Formula & Space group & Method & Highest phonon frequency [cm-1] & Mean phonon frequency [cm-1] & Debye temperature of the mean phonon frequency [K] & Widest phonon gap [cm-1] & Zero point energy [meV/atom] & Isochoric specific heat at 298 K [J/(g K)] \\
\hline
monoclinic AlPSe & C2/m & r²SCAN+rVV10 & 516 & 237 & 455 & 18 & 44.1 & 0.479 \\